bare Cu(111) versus hydroxylated rutile SnO2(110), with 4.7 terminal OH and 4.7 bridging OH per nm², initial uptake of (cyclopentadienyl)tris(dimethylamido)hafnium with no inhibitor, p_precursor = 10 Pa by transition-state theory on r²SCAN+rVV10 (no better than guessing on published processes) (remark: this method missed its lab check on sticking probabilities; first steps on ideal surfaces, not a film's selectivity; this approach missed its lab check on selectivity; uptake on Cu(111) may be too high; uptake on SnO2 may be too high) → decadic logarithm of the uptake rate ratio r(Cu(111))/r(SnO2) at 150 °C 0.0, decadic logarithm of the uptake rate ratio r(Cu(111))/r(SnO2) at 250 °C -0.1, decadic logarithm of the uptake rate ratio r(Cu(111))/r(SnO2) at 350 °C -0.8